crystal	symmetry	system	functional	result	experimental value
Ni3Fe3O8	R-3m, no. 166	double counting: fixed, kelvin: 600	PBEsol+DMFT at 600 K with a fixed double counting, paramagnetic	paramagnet's gap by DMFT 0.0 eV; paramagnet's largest lasting local moment along one axis by DMFT 3.9 μB; largest instantaneous local moment along one axis by DMFT 4.00 μB	-
cobalt manganite	I41/a, no. 88	transition: Curie	r2SCAN+rVV10 fit to orders, Monte Carlo	Curie temperature by the fit to orders 292 K	CoMn2O4 (tetragonally distorted spinel (hausmannite type), I41/amd): Curie temperature 100 K